Computed values

r²SCAN on r²SCAN+rVV10 geometries predicts that a surface In atom (bonded to 5 O, and to F of the adsorbate; 0.9 Å below the adsorbate-free surface's top heavy atom) beside reacted WF6 (split into F5W (on In and O) and F (on In)) on bare bixbyite In2O3(111) (coverage 0.56 per nm²) (remark: other products may be lower) has a net Bader charge of the indium atom in the ground state of 1.95 e and an atoms-in-molecules (AIM) charge on In with the core vacancy present and its charge counted of 2.40 e.